First-principles data

- HfO₂ in #29, Zr-La pair (Zr_Hf–La_Hf), charge 0, spin 1/2, about C1 symmetry, nucleus: Hf with 7 O at 2.03 to 2.26 Å, 4.01 Å from the atom with the most spin: DD-PBE0 on HSE06 geometries (remark: a lower, rearranged state exists; the electron may be partly the host's own; the isotropic part lacks core polarization) isotropic hyperfine coupling constant of ¹⁷⁷Hf 13.1 MHz, ¹⁷⁷Hf anisotropic hyperfine parameter b (A∥ = a + 2b) 5.09 MHz
- ordered Hf₀.₅Zr₀.₅O₂ in #7, Sc-F pair (Sc_Hf–F_O), polar orthorhombic phase, Hf and Zr in alternate (001) planes, charge +1, spin 1/2, on the O site with 2 Hf and 1 Zr at a mean 2.11 Å, about C1 symmetry, nucleus: Hf with 7 O at 2.02 to 2.26 Å, 3.18 Å from the atom with the most spin: DD-PBE0 on HSE06 geometries (remark: a lower, rearranged state exists; the isotropic part lacks core polarization) isotropic hyperfine coupling constant of ¹⁷⁷Hf -1.77 MHz, ¹⁷⁷Hf anisotropic hyperfine parameter b (A∥ = a + 2b) 0.25 MHz